{"compound": "CdZnSeTe", "space_group": "Pmn21", "system": "point defect In_Zn, 1-in-8 replacement", "method": "DFT-PBEsol", "substitutional energy [eV]": 0.99}
{"compound": "SnSiGe2", "space_group": "P-4m2", "system": "point defect Al_Si (site 1 of 2), 1-in-8 replacement", "method": "DFT (LDA)", "substitutional energy [eV]": 0.17}
{"compound": "GaAl3P2As2", "space_group": "Cmm2", "system": "point defect Sn_Ga, 1-in-4 replacement", "method": "r²SCAN+D3(BJ)-ATM", "substitutional energy [eV]": 1.82}
{"compound": "2H-ScCuO2", "space_group": "P63/mmc", "system": "point defect Y_Sc, 1-in-8 replacement", "method": "PET-OMat-S (machine-learned potential)", "substitutional energy [eV]": 0.17}
{"compound": "BeAg2SnSe4", "space_group": "I-42m", "system": "point defect Zn_Be, 1-in-4 replacement", "method": "vdW-DF3-opt2", "remark": "doubtful: it includes the strain energy of another functional's geometry", "substitutional energy [eV]": 0.22}
{"compound": "TlCuHfS3", "space_group": "Cmcm", "system": "point defect Zr_Hf, 1-in-6 replacement", "method": "DFT-PBEsol", "substitutional energy [eV]": -0.09}
{"compound": "In3Ga4AlSb8", "space_group": "Pm", "system": "point defect Se_Sb (site 1 of 8), 1-in-16 replacement", "method": "r²SCAN+rVV10", "remark": "doubtful: it includes the strain energy of another functional's geometry", "substitutional energy [eV]": -0.19}
{"compound": "Hf2Ge", "space_group": "I4/mcm", "system": "point defect Cu_Ge, 1-in-8 replacement", "method": "vdW-DF3-opt1", "remark": "doubtful: it includes the strain energy of another functional's geometry", "substitutional energy [eV]": 1.87}
{"compound": "L12 PtCu3", "system": "point defect As_Cu, 1-in-24 replacement", "method": "DFT-r2SCAN", "substitutional energy [eV]": -0.19}
{"compound": "TlPbBr3", "space_group": "Cmcm", "system": "point defect Se_Br (2-fold site), 1-in-18 replacement", "method": "MACE-MPA-0 (machine-learned potential)", "substitutional energy [eV]": 1.49}
{"compound": "Mg6Ir2Ag", "space_group": "P-3m1", "system": "point defect Cd_Mg (next to 4 Ir and 10 Mg), 1-in-24 replacement", "method": "DFT-r2SCAN", "substitutional energy [eV]": 0.17}
{"compound": "V4Ru3Co", "space_group": "P4/mmm", "system": "point defect Fe_Ru (8-fold site), 1-in-12 replacement", "method": "r²SCAN+rVV10", "substitutional energy [eV]": 0.37}